DFT results

Within LDA (VWN), Mg<sub>2</sub>AgPd<sub>3</sub>Zn<sub>2</sub> (space group Fmmm) is found to have a near-Fermi-level density of states (DOS, window half-width ≈ 0.4 eV) of 0.328 states/eV per atom. The (11-20) facet of Li<sub>2</sub>UN<sub>2</sub> (space group P-3m1) (film thickness 6.9 Å) was studied in LDA (remark: doubtful: it includes the strain energy of another functional's geometry), where its specific surface energy equals 1.50 J/m^2. Within HSE12, a 2D sheet of AsSeCl (space group C2/m) (3-layer) is found to have a calculated E<sub>gap</sub> of 1.89 eV. A neutral Pt vacancy (site 2 of 4) in Hf2Pt9Ga (space group P4/mmm) (24-atom cell) was studied in HSE06, where its near-Fermi-level density of states (DOS, window half-width ≈ 0.4 eV) equals 0.305 states/eV per atom. Within HSE06+D3(BJ), a sheet of Al3B5N5P3 (space group Cm) (1 layer) (remark: doubtful: it includes the strain energy of another functional's geometry) is found to have a formation enthalpy of -0.59 eV/atom. Ni on the Pt site (Ni<sub>Pt</sub>) in LaPtPdIn (space group P-6m2) (1/8 substitution) was studied in r2SCAN, where its cell parameter a equals 4.635 Å, its c-axis length equals 9.449 Å, its average distance from the dopant site to its 11 nearest neighbors equals 2.998 Å and its relative variation of the volume per atom equals -0.512 %. Within PBEsol, Hf on the In site (Hf<sub>In</sub>) in indium mononitride (1/18 substitution) is found to have a substitution energy of -3.48 eV. Within PBEsol, a neutral Rh vacancy (4-fold site) in Sr2Rh3AgSb4 (space group P-4m2) (30-atom cell, from the pure elements) is found to have a defect formation energy of 0.39 eV. Al<sub>4</sub>Nb<sub>3</sub>C<sub>6</sub> (space group R-3m) was studied in PBEsol, where its near-Fermi-level density of states (DOS, window half-width ≈ 0.4 eV) equals 0.250 states/eV per atom. K2Pd3Te4 (space group Fmmm) was studied in revTPSS, where its calculated E<sub>g</sub>^dir equals 0.478 eV. A neutral Sn-on-Ge antisite (Sn<sub>Ge</sub>) in SnGe<sub>4</sub>SiN<sub>8</sub> (space group F-43m) (28 atoms/cell) was studied in HISS+SOC, where its calculated largest energy gap near the Fermi level equals 3.646 eV and its calculated energy gap between occupied and unoccupied states equals 3.646 eV. A (100)-oriented film of Ta<sub>3</sub>W<sub>2</sub>Mo (ca. 8 Å thick, in the ordered crystal's own setting, outermost W sites occupied by Ru) was studied in r2SCAN, where its near-Fermi-level density of states (DOS, window half-width ≈ 0.2 eV) equals 0.896 states/eV per atom. TaPt (space group Pmma) was studied in r2SCAN+SOC, where its volume equals 16.1 Å³ per atom. Within r2SCAN+SOC, the (100) facet of YTi<sub>2</sub>Ir<sub>2</sub> (space group I4/mmm) (film thickness 8.4 Å) is found to have a calculated E<sub>gap</sub> of 0.00 eV. Within PBEsol, a neutral vacancy on the C sublattice (V<sub>C</sub>) in CsCO<sub>3</sub> (space group R-3c) (40 atoms/cell) (remark: doubtful: the moment doesn't fit the electron count, so bands are partly filled on this k-mesh) is found to have a total magnetic moment per cell of 4.673 μB and a maximum local spin moment of 0.210 μB. Within DD-r2SCANH, K<sub>2</sub>CaMgAs<sub>2</sub> (space group P-4m2) is found to have a calculated largest energy gap near the Fermi level of 2.465 eV and a calculated energy gap between occupied and unoccupied states of 2.465 eV.